Computed values

With SevenNet-l3i5 (machine-learned potential), we obtain for In substituting for Ga in V4GaC2 (Cmcm) (1 in 6) a substitution energy of 1.47 eV. With PET-OMat-S (machine-learned potential), we obtain for Mo substituting for Au in Nb3Au (Pm-3n) (1 in 8) a substitution energy of 0.21 eV. With r2SCAN, we obtain for Ta at the Sc position (14-fold site) in tetragonal Ru4VSc3 (No. 123) (sublattice concentration 1/12) (remark: doubtful) a substitution energy of -0.47 eV. With r2SCAN, we obtain for Rh substituting for Bi in rhombohedral BiAlO3 (R3c) (1 in 8) a substitution energy of 2.68 eV. Calculations on Si at the Al position (site 1 of 2) in orthorhombic Al2Mo3W3 (No. 25) (sublattice concentration 1/8) with PET-OMAD-S (machine-learned potential) yield a substitution energy of -0.43 eV. Calculations on Zn substituting for Al (15-fold site) in Fe3Al2Si3 (P-1) (1 in 8) with HSE06 yield a substitution energy of 1.18 eV. Calculations on Os at the Fe position in hexagonal Fe2Mn3Ge3 (No. 193) (sublattice concentration 1/8) with r2SCAN+rVV10 yield a substitution energy of 0.58 eV. With PBEsol, we obtain for Ru substituting for Ti in Heusler TiCo2Al (Fm-3m) (1 in 8) a substitution energy of 2.26 eV. With HSE06, we obtain for Sn substituting for Ta in M'-YTaO4 (P2/c) (1 in 4) (remark: doubtful: it includes the strain energy of another functional's geometry) a substitution energy of 7.75 eV. With HSE06, we obtain for Pt at the Ag position in rhombohedral SnAg3Y3Se8 (No. 166) (sublattice concentration 1/6) (remark: doubtful: it includes the strain energy of another functional's geometry) a substitution energy of 0.85 eV. With MACE-MPA-0 (machine-learned potential), we obtain for Ag at the Au position (next to 6 Al) in orthorhombic Al5Au5Sr2 (No. 47) (sublattice concentration 1/10) a substitution energy of 0.68 eV. Calculations on Hf at the Nb position in monoclinic Mo5Nb (No. 12) (sublattice concentration 1/6) with HSE06 (remark: doubtful) yield a substitution energy of 0.32 eV. With PET-OMat-S (machine-learned potential), we obtain for Sb at the Ge position (next to 3 Si and 1 Sn) in monoclinic SnSi5Ge6 (No. 3) (sublattice concentration 1/12) a substitution energy of 0.67 eV. With r2SCAN, we obtain for Re at the Ti position in corundum-type Ti2O3 (No. 167) (sublattice concentration 1/16) a substitution energy of 5.28 eV. With r2SCAN+D3(BJ), we obtain for In at the Tc position in monoclinic TcSrO3 (No. 12) (sublattice concentration 1/6) (remark: doubtful: the cell isn't fully relaxed) a substitution energy of 2.67 eV. Calculations on In substituting for Ag (next to 7 Ag and 6 Cu) in Ag5Cu3 (Pmm2) (1 in 20) with PBEsol yield a substitution energy of -0.28 eV.